DFT results

Fm-3m TiN(100) on a R3m GeTe(11-20) substrate was studied in r²SCAN+rVV10, where its shortest distance across equals 2.82 Å and its interface dipole equals -1.48 eV.

Fm-3m Pd(111) on a P3221 SiO2(01-11) substrate was studied in r²SCAN+rVV10, where its shortest distance across equals 2.13 Å and its interface dipole equals -0.267 eV.

P213 CoSi(110) on Pnma YF3(010) was studied in r²SCAN+rVV10, where its shortest distance across equals 2.68 Å and its interface dipole equals 0.405 eV.

I4/mmm ZrAl3(001) on R-3m NaHoS2(10-14) was studied in r²SCAN+rVV10, where its shortest distance across equals 2.60 Å and its interface dipole equals 0.583 eV.

Within r²SCAN+rVV10, Fm-3m Ag(111) on R-3m NaLuS2(10-14), fit 3 is found to have a shortest distance across of 2.65 Å and an interface dipole of 1.14 eV.

Fm-3m NaCl(100) on a P-43m Cu3VSe4(100) substrate was studied in r²SCAN+rVV10, where its shortest distance across equals 2.43 Å.

Within r²SCAN+rVV10, Fm-3m NdTe(100) on a P21/c La2Si2O7(001) substrate is found to have a shortest distance across of 2.30 Å and an interface dipole of 0.640 eV.

P63/mmc V2AlC(0001) on P-3m1 BaMg2Sb2(0001) was studied in r²SCAN+rVV10, where its shortest distance across equals 2.80 Å and its interface dipole equals 1.86 eV.

Pbcn Rh2S3(100) on a Fd-3m ZnCr2O4(100) substrate was studied in r²SCAN+rVV10, where its shortest distance across equals 2.07 Å and its interface dipole equals -0.683 eV.

Within r²SCAN+rVV10, Fd-3m MgCu2(110) on a R-3c AlF3(10-14) substrate, fit 2 is found to have a shortest distance across of 2.02 Å and an interface dipole of -2.02 eV.

P42/mnm IrO2(110) on an I4/mmm SnF4(001) substrate was studied in r²SCAN+rVV10, where its shortest distance across equals 2.17 Å and its interface dipole equals -1.12 eV.

Within r²SCAN+rVV10, Fdd2 PtF4(010) on a Cmc21 Si2N2O(100) substrate, fit 3 is found to have a shortest distance across of 1.57 Å.

Within r²SCAN+rVV10, P63/mmc Cd(10-10) on a C2/m Al2O3(100) substrate is found to have a shortest distance across of 2.84 Å and an interface dipole of 0.693 eV.

Within r²SCAN+rVV10, Cmcm Y3Ge4(001) on an I4/mmm Bi2O2Te(101) substrate is found to have a shortest distance across of 2.06 Å and an interface dipole of -0.635 eV.

Fm-3m CoSi2(111) on a P-3m1 SnSe2(0001) substrate was studied in r²SCAN+rVV10, where its shortest distance across equals 2.30 Å and its interface dipole equals -0.206 eV.

Cmc21 MoP2(111) on a R-3m TlSbTe2(0001) substrate was studied in r²SCAN+rVV10, where its shortest distance across equals 2.83 Å and its interface dipole equals 1.11 eV.

Fm-3m Pt(111) on a Pnma ThSe2(001) substrate, fit 2 was studied in r²SCAN+rVV10, where its shortest distance across equals 2.39 Å and its interface dipole equals 1.12 eV.

P63/mmc Ti2GaC(0001) on a R-3m LiRhO2(0001) substrate was studied in r²SCAN+rVV10, where its shortest distance across equals 2.12 Å and its interface dipole equals 2.19 eV.

Fm-3m Al(100) on an I-43m Ca4Al6O13(100) substrate was studied in r²SCAN+rVV10, where its shortest distance across equals 1.79 Å and its interface dipole equals 1.76 eV.

Fm-3m Al(111) on a P3121 BaZnO2(0001) substrate, fit 2 was studied in r²SCAN+rVV10, where its shortest distance across equals 1.78 Å and its interface dipole equals 2.01 eV.

Im-3m V(110) on an Ibam SiS2(010) substrate, fit 3 was studied in r²SCAN+rVV10, where its shortest distance across equals 2.24 Å and its interface dipole equals 0.0796 eV.

Within r²SCAN+rVV10, C2/m MgV2O6(001) on a P3221 SiO2(10-10) substrate, fit 3 is found to have a shortest distance across of 1.62 Å.

Pm-3m TiTc(111) on P-3m1 TiS2(0001), fit 2 was studied in r²SCAN+rVV10, where its shortest distance across equals 2.27 Å and its interface dipole equals -1.58 eV.

Fd-3m HfMo2(100) on a Cmc21 Bi2SiO5(100) substrate was studied in r²SCAN+rVV10, where its shortest distance across equals 2.03 Å and its interface dipole equals 0.990 eV.

Within r²SCAN+rVV10, P-6m2 WC(10-10) on P-3m1 Ge2Sb2Te5(0001), fit 2 is found to have a shortest distance across of 2.20 Å and an interface dipole of 0.903 eV.

P63/mmc Hf(0001) on an I-42d CdSiAs2(110) substrate was studied in r²SCAN+rVV10, where its shortest distance across equals 2.60 Å and its interface dipole equals 0.309 eV.

Im-3m Cs(110) on a C2/c Bi2Se3O10(110) substrate was studied in r²SCAN+rVV10, where its shortest distance across equals 2.77 Å and its interface dipole equals -2.55 eV.

Within r²SCAN+rVV10, Fm-3m Ag(110) on a R3m Sb2TeSe2(0001) substrate is found to have a shortest distance across of 2.78 Å and an interface dipole of 0.209 eV.

Within r²SCAN+rVV10, Fm-3m HoAs(100) on a Fm-3m BaO(100) substrate is found to have a shortest distance across of 2.33 Å and an interface dipole of 3.07 eV.

P63/mmc AuSn(10-10) on C2/c SrAl4O7(100) was studied in r²SCAN+rVV10, where its shortest distance across equals 2.28 Å and its interface dipole equals 0.968 eV.

Within r²SCAN+rVV10, Pmmn RuB2(110) on an I-42d ZnGeAs2(110) substrate is found to have a shortest distance across of 2.20 Å and an interface dipole of 0.764 eV.

Within r²SCAN+rVV10, Cmcm ScSi(001) on a R-3c AlF3(0001) substrate, fit 3 is found to have a shortest distance across of 2.04 Å and an interface dipole of -2.42 eV.